DFT results

Task: estimate the DFT (r2SCAN) result for Sn substituting for Ni at the Σ5 (310)[001] symmetric tilt grain boundary in CsCl-type NiAl (3.86 solute atoms per nm²) (remark: the solute changed the boundary's structure).
Answer: minimum Sn–Ni separation 2.48 Å, smallest distance between two Sn atoms 2.86 Å, minimum Sn–Al separation 2.92 Å, QTAIM (Bader) atomic charge of the Sn solute -0.14 e and additional expansion perpendicular to the boundary plane vs. the clean boundary 0.57 Å